crystal, symmetry, functional, electron effective mass m* [m_0]
In4TeSe2S, R3m, r2SCAN meta-GGA, 0.10